Calculated properties

With DFT (r2SCAN), we obtain for Na$_3$Sn(110) (I4/mmm) an E$_{surf}$ of 0.3 J m-2.

With hybrid DFT (HSE06), we obtain for SrTa$_2$Nb$_2$O$_6$ (P4/mmm) a computed energy band gap of 0.0 eV.

With DFT (r2SCAN), we obtain for Hf$_2$Zr$_2$Co$_2$In$_5$ (Pbam) a mean atomic volume of 20 Å3/atom.

With hybrid DFT (HSE06), we obtain for lithium borocarbide (P6$_3$/mmc) a formation enthalpy of -0.4 eV atom⁻¹.

With DFT (r2SCAN), we obtain for Lu$_2$Co$_3$Al(21$\bar{3}$1) (R$\bar{3}$m) an electron work function of 3.5 eV.

Calculations on CsCl-type ScCo with DFT (r2SCAN) yield a G-modulus of 67 GPa and a Young's modulus of 165 GPa.

With HSEsol, we obtain for HfV$_2$O$_6$ (Pbcn) (remark: the magnetic order is undecided) a magnetization M of 0.2 μB per atom.

With RPBE, we obtain for Ce$_2$CoCuGe$_4$(001) (Amm2) a ΔE$_{ads}$ of undissociated CO$_2$ at the RPBE level of -0.24 eV.

Calculations on Nb$_5$Sb$_4$ (I4/m) with r2SCAN+rVV10 yield a magnetization M of 0.0 μB per atom.

Calculations on K$_2$Ag$_4$Se$_3$ (C2/m) with DFT (r2SCAN) yield a G-modulus of 13 GPa and a Young's modulus of 34 GPa.

With DD-r2SCANH with spin-orbit coupling, we obtain for AgAl5Se8 (F-43m) a computed energy band gap of 1.7 eV.

With the study of doping limits (r2SCAN, against HSE06's band edges), we obtain for HfTiSi4O12 (C2) an n-type doping limit below the conduction band minimum of -1.00 eV and a Fermi-level limit for hole doping, measured upward from the top of the valence band of 1.41 eV.

With DFT (r2SCAN), we obtain for the neutral Pt vacancy (V$_{\mathrm{Pt}}$) in Pt$_3$Cd$_2$Ga (R$\bar{3}$m) a total magnetic moment change ΔM upon vacancy formation of 0.00 μ_B.

With the study of doping limits (r2SCAN+rVV10, against HSE06's band edges), we obtain for BiSbS3 (Pnma) a Fermi-level limit for hole doping, measured upward from the top of the valence band of 0.30 eV and an n-type doping limit below the conduction band minimum of 0.35 eV.

Calculations on Li$_2$BaGeO$_4$(001) (I$\bar{4}$2m) with r2SCAN+rVV10 yield a valence band maximum below the vacuum level of 4.8 eV.

Calculations on PdGa$_{15}$Ge$_4$Sb$_8$Te$_4$(310) (Cm) with r2SCAN+rVV10 yield an E$_{surf}$ of 0.8 J m-2.